| Compound | Space group | Case | Method | Density of electronic states g(E) within roughly 0.2 eV on either side of the Fermi level [states/eV per atom] |
|---|---|---|---|---|
| Sc$_2$TaVAl$_2$As$_2$ | Pm, #6 | at a pressure of 6 GPa | PBE | 0.323 |